Mg$_2$VF$_6$ (space group P4$_2$/mnm), at 300 K | r2SCAN+U | frequency below which heat is carried (50%) 108 cm-1 | frequency below which heat is carried (90%) 253 cm-1
SrMgO$_2$ (space group Pnma), at 600 K | r2SCAN | frequency below which heat is carried (50%) 88 cm-1 | frequency below which heat is carried (90%) 375 cm-1